First-principles data

crystal, case, method, remark, work function of the uncoated surface [eV]
bare Cu(110) substrate, "ordered monolayer of the amine C10H6F17N (R-NH2 → RNH2*, R = 1H,1H,2H,2H-perfluorodecyl), 2-molecule cell, 3.19 molecules/nm²", optB88-vdW on rev-vdW-DF2 geometries, not checked against measurements; noisy by about 0.05 eV, 4.78
uncoated RuO₂(110) substrate, "ordered monolayer of the phosphonic acid C12H27O3P (R-PO(OH)2 → RPO3H* + H*, R = dodecyl, H* on a surface anion), 2-molecule cell, 3.4 molecules/nm²", rev-vdW-DF2, not checked against measurements; r2SCAN+rVV10's magnetism here may be an artefact, 5.68
bare Al(111) substrate, "ordered monolayer of the amine C4H11N (R-NH2 → RNH2*, R = butyl), 1-molecule cell, 4.84 molecules/nm²", rev-vdW-DF2, not checked against measurements, 4.30